Calculated properties

With PBEsol, Reuss's bound at 300 K, we obtain for L12 Al₃Mg a PBEsol-calculated K_Reuss at 300 K of 63 GPa. Calculations on aluminum (Fm3̄m, No. 225) with PBEsol, Reuss's bound at 300 K yield a PBEsol-calculated K_Reuss at 300 K of 75 GPa. In the lab, it shows a bulk modulus of 75 GPa (pure, soft).